Calculated properties

* Si-terminated Mo3Si(110) slab with Hf substituted at one Si site 3.2 Å below the surface: rev-vdW-DF2 (remark: this method missed its lab check on pure metals) E_sub (Hf replacing Si, solid Hf and Si as references) 1.76 eV
* Ge_Rh in the first atomic plane of stepped Rh(211): BEEF-vdW on rescaled rev-vdW-DF2 geometries (remark: the same calculation in rev-vdW-DF2 missed its lab check on pure metals) E_sub (Ge replacing Rh, solid Ge and Rh as references) -2.06 eV, E_seg (vs. equivalent site 4.5 Å deep, negative when this site is preferred) -1.45 eV
* substitutional P at the Al site 4.9 Å below the Al/Sc-terminated Al3Sc(111) surface: r2SCAN+rVV10 on rescaled rev-vdW-DF2 geometries (remark: the same calculation in rev-vdW-DF2 missed its lab check on pure metals) substitution energy E_sub with PH3 gas minus 3/2 H2 as the P reservoir and solid Al as the Al reservoir -0.13 eV
* Pt(111) with one Pt atom 2.3 Å below the surface replaced by W: RPBE on rescaled rev-vdW-DF2 geometries (remark: the same calculation in rev-vdW-DF2 missed its lab check on pure metals) E_sub (W replacing Pt, solid W and Pt as references) -2.01 eV
* W in place of one Ni atom 3.8 Å below the Si-terminated NiSi2(111) surface: RPBE on rescaled rev-vdW-DF2 geometries (remark: the same calculation in rev-vdW-DF2 missed its lab check on pure metals) W_Ni defect formation energy (μ_W from solid W, μ_Ni from ferromagnetic bulk Ni) 2.25 eV
* substitutional P at the Ti site 4.6 Å below the Si/Ti-terminated C54-TiSi2(131) surface, a < b < c setting: rev-vdW-DF2 (remark: this method missed its lab check on pure metals) substitution energy E_sub with PH3 gas minus 3/2 H2 as the P reservoir and solid Ti as the Ti reservoir 3.30 eV
* F in place of one N atom in the top plane of the N-terminated ε-TaN(10-11) surface: rev-vdW-DF2 (remark: this method missed its lab check on pure metals; metastable, as the impurity lies lower away from the site) substitution energy (F taken from gaseous HF minus ½ H2, N returned to gaseous NH3 minus 3/2 H2) 0.66 eV, E_seg (vs. equivalent site 4.8 Å deep, negative when this site is preferred) -3.03 eV
* substitutional Sb at the Ir site 0.3 Å below the Al/Ir-terminated IrAl(110) surface, structural relaxation displaces antimony from the site: RPBE on rescaled rev-vdW-DF2 geometries (remark: the same calculation in rev-vdW-DF2 missed its lab check on pure metals) substitution energy E_sub with SbH3 gas minus 3/2 H2 as the Sb reservoir and solid Ir as the Ir reservoir -0.22 eV, E_seg (vs. equivalent site 4.4 Å deep, negative when this site is preferred) -3.85 eV